Simulation summary

Task: estimate the r2SCAN+rVV10 result for MoCl5 adsorbed on a full inhibitor layer of diethyl disulfide (bound by Et2S2 → 2 C2H5S*; 2.7 per nm²) on bare W(110) (1.48 nm² cell) (remark: the inhibitors move aside, over an unknown barrier).
Answer: shortest distance from the molecule's Mo to the surface's W 2.68 Å, shortest distance from the molecule's Cl to the surface's W 2.46 Å, height of the precursor's Mo above the undisturbed layer's top heavy atom -2.5 Å and net Bader charge of the adsorbed molecule -1.90 e